First-principles data

Ta2NbMoS8 (space group Pmm2)
functional: r2SCAN+D3(BJ)
volume: 19.2 Å³/atom

MgAgP (space group P4/nmm)
functional: HSE
volume: 17.7 Å³/atom